| Formula | Symmetry | Theory | Remark | Net moment [μB/atom] |
|---|---|---|---|---|
| NaSbTe$_2$ | R-3m | r²SCAN+rVV10 | - | 0.00 |
| SrPtSi | F-43m | r2SCAN meta-GGA | - | 0.00 |
| YZrCN | R3m | r2SCAN meta-GGA | - | 0.00 |
| CaZr$_2$S$_4$ | C2/m | r2SCAN meta-GGA | - | 0.00 |
| Li3Al2 | P63/mmc | r²SCAN+rVV10 | - | 0.00 |
| BaSb$_8$ | P4/mmm | r²SCAN+rVV10 | - | 0.00 |
| K$_4$Cu$_3$Sn$_{20}$ | R3 | GGA-PBEsol | - | 0.00 |
| Cu$_2$ZrSeS$_2$ | Pmma | HSE06 hybrid DFT | - | 0.00 |
| AgBr | P63/mmc | r2SCAN meta-GGA | - | 0.00 |
| VO$_2$(OH) | C2 | r²SCAN+rVV10 | - | 0.00 |
| Li$_4$SiS$_4$ | Pnma | r2SCAN meta-GGA | - | 0.00 |
| Mg3PdAl5 | P-62m | r2SCAN meta-GGA | - | 0.00 |
| TmTl$_3$ | Pm-3m | r2SCAN meta-GGA | 4f moments left out | 0.00 |
| SrSb2O2S2 | P-1 | r²SCAN+rVV10 | - | 0.00 |
| BaCaAl$_2$Si$_2$ | P-6m2 | r2SCAN meta-GGA | - | 0.00 |
| CaPaP2 | Fd-3m | r2SCAN meta-GGA | - | 0.12 |